Calculations on an atomically thin sheet of Ge4Se3Te with HSEsol yield an electron affinity χ of 3.30 eV. Calculations on a sheet of As2Se3 with DFT (r2SCAN) yield an electron affinity χ of 4.42 eV.